Simulation summary

compound; space group; system; theory; remark; result
trigonal Te; P3₁21; Si substitutional; HSE06; "an unsure finite-size correction; not converged with the cell's size; spin-orbit coupling matters here, and is left out; this method missed its lab check"; transition level below conduction band (0/-2) 0.52 eV
H interstitial in amorphous In-Ga-Sn-Zn-O with atomic ratio In:Ga:Sn:Zn = 2:1:1:2; -; 145-atom sample no. 3; DD-PBE0; "a learned potential made the glass; not checked against measurements"; "transition level below conduction band (+1/-1, between each charge's most stable site, counting only the hydride at -1) -0.40 eV; transition level below conduction band (+1/-1, between each charge's most stable site) 0.00 eV"
amorphous indium gallium zinc oxide (In:Ga:Zn = 2:3:1 in atomic ratio) with interstitial oxygen; -; at a site where it rests at charge 0 as a peroxide ion, with O bonded to Ga at 2.09 Å, In at 2.26 Å, In at 2.42 Å, and O bonded to In at 2.18 Å, In at 2.28 Å; DD-PBE0; "a learned potential made the glass; not checked against measurements, and a related check on crystals missed; a single hole may be bound too weakly; one site in one model; includes a lasting rearrangement of the glass; a lower form of another sort isn't counted"; "transition level below conduction band (0/-1) 1.22 eV; transition level below conduction band (-1/-2) 2.15 eV; transition level above valence band (0/-1) 2.63 eV; transition level above valence band (-1/-2) 1.70 eV"
interstitial H in amorphous In-Ge oxide (In:Ge = 5:1); -; 155-atom sample no. 6; HSE06 (relaxed in HSE06); "a learned potential made the glass; not checked against measurements; the RPA puts such levels lower in energy"; "transition level below conduction band (+1/-1, between each charge's most stable site, counting only the hydride at -1) -1.23 eV; transition level below conduction band (+1/-1, between each charge's most stable site) -1.01 eV"
an O vacancy in amorphous In-Zn oxide (In:Zn = 5:1); -; mean over sites; DD-PBE0; "a learned potential made the glass; not checked against measurements; some of its traps are shallow in r2SCAN, and may ionise in a larger cell; leaves out sites that trap nothing; at some sites another trap is over 1 eV lower"; transition level below conduction band (+2/0) -0.38 eV
amorphous indium tin zinc oxide (In:Sn:Zn = 1:1:1 in atomic ratio) with interstitial hydrogen; -; 150-atom sample no. 2; HSE06 (relaxed in HSE06); "a learned potential made the glass; not checked against measurements; the RPA puts such levels lower in energy"; "transition level below conduction band (+1/-1, between each charge's most stable site, counting only the hydride at -1) -1.20 eV; transition level below conduction band (+1/-1, between each charge's most stable site) -0.67 eV"
amorphous indium tin zinc oxide (In:Sn:Zn = 3:1:2 in atomic ratio) with interstitial hydrogen; -; 145-atom sample no. 3; r²SCAN; "a learned potential made the glass; not checked against measurements; the RPA puts such levels lower in energy; the trap may ionise in a larger cell"; transition level below conduction band (+1/-1, between each charge's most stable site) -1.03 eV
H_O (one H on an O site) in amorphous In-Ga-Mg oxide with In:Ga:Mg = 1:1:1; -; mean over sites; HSE06; "a learned potential made the glass; not checked against measurements; the RPA puts such levels lower in energy; some of its traps are shallow in r2SCAN, and may ionise in a larger cell"; "transition level below conduction band (+1/-1) -0.28 eV; transition level below conduction band (+1/-1, after any downhill hop at each charge) -0.42 eV"
self-trapped holes (a peroxide at charge +2) in amorphous Ga-Zn oxide (Ga:Zn = 1:5); -; on atoms within a few Å of an O site at the top of the valence band, originally bonded to Zn at 1.90 Å, Zn at 1.98 Å, Zn at 1.98 Å, Zn at 2.01 Å; HISS; "a learned potential made the glass; not checked against measurements, and a related check on crystals missed; one site in one model"; "transition level below conduction band (+2/0) 2.22 eV; transition level above valence band (+2/0) 1.20 eV"
an O vacancy in amorphous In-Al oxide (In:Al = 2:1); -; mean over sites; HSE06 (relaxed in HSE06); "a learned potential made the glass; not checked against measurements; the RPA puts such levels lower in energy; leaves out sites that trap nothing, so probably too deep for the whole film; some of its traps are shallow in r2SCAN, and may ionise in a larger cell"; "transition level below conduction band (+2/0) -0.19 eV; transition level below conduction band (+2/0, after any downhill hop at each charge) -0.26 eV; transition level below conduction band (+2/0, with both charges kept at one site) 0.15 eV"
interstitial H in amorphous SnO2; -; 156-atom sample no. 6; r²SCAN; "a learned potential made the glass; not checked against measurements; the RPA puts such levels lower in energy"; "transition level below conduction band (+1/-1, between each charge's most stable site, counting only the hydride at -1) -1.35 eV; transition level below conduction band (+1/-1, between each charge's most stable site) -0.70 eV"
Ru on B's site in free-standing monolayer h-BN; -; -; r2SCAN+rVV10; "the conduction band edge is a weakly bound state; such values missed their lab check"; "transition level below conduction band (+1/0) 4.98 eV; transition level below conduction band (0/-1) 1.63 eV"
O-site Cl dopant in amorphous InGaZnO (In/Ga/Zn = 3/1/1); -; at an O site originally bonded to Ga at 1.83 Å, In at 2.07 Å, In at 2.20 Å; HSE06 (relaxed in HSE06); "a learned potential made the glass; not checked against measurements; one site in one model; one of its charges may have a lower form; includes a lasting rearrangement of the glass"; transition level below conduction band (+1/-1) -1.37 eV
interstitial H in amorphous In-W oxide (In:W = 5:1); -; mean over samples; HSE06 (relaxed in HSE06); "a learned potential made the glass; not checked against measurements; the RPA puts such levels lower in energy; single trapped electrons weren't searched, and may be lower in hybrids"; "transition level below conduction band (+1/-1, between each charge's most stable site, counting only the hydride at -1) -0.64 eV; transition level below conduction band (+1/-1, between each charge's most stable site) -0.20 eV"